| Formula | System | Method | Remark | Result |
|---|---|---|---|---|
| unimolecular gas-phase decomposition of CF3NO to CF3 + NO | parent molecule: trifluoronitrosomethane | r2SCAN-D4//ωB97X-D3(BJ) | not checked against measurements | bond dissociation energy (BDE) at 0 K 1.48 eV |
| InGaZnO4 in the amorphous state | 14 non-hydroxyl O atoms (those within 4 Å of the defect) at interstitial H (charge -1; as a hydroxyl; nearest metals Ga at 2.6 Å, Zn at 2.6 Å, Zn at 2.8 Å, In at 2.9 Å and In at 3.1 Å) | r2SCAN | not checked against measurements; a learned potential made the glass; metals trap two of the electrons, and in HSE06 such forms are almost never as stable as charge +1; without the cell's charged background, about 0.2 eV higher per unit of positive charge | average initial-state O 1s core-level binding energy shift relative to the same atoms in the defect-free structure -0.05 eV |
| C14 Laves phase Na2Cs | r2SCAN lattice parameters and atomic positions | LAK + Boltzmann transport with a constant mean free path | the same calculation in r2SCAN missed its lab check | 295 K ordinary Hall coeff. (low field, B along a, − for electrons, + for holes) -9.06 ×10⁻¹⁰ m³/C; ordinary part of the weak-field Hall coefficient at 295 K for H//c (RH < 0 if electron-like) 0.090 ×10⁻¹⁰ m³/C; orientation-averaged normal Hall coefficient at 295 K (low field, negative for n-type conduction) -6.01 ×10⁻¹⁰ m³/C |
| the gas-phase dissociation B(SiH3)2 → B(SiH3) + SiH3 | - | r2SCAN-D4//ωB97X-D3(BJ) | not checked against measurements; a structure keeps a stray imaginary mode | bond dissociation energy (BDE) at 0 K 3.39 eV |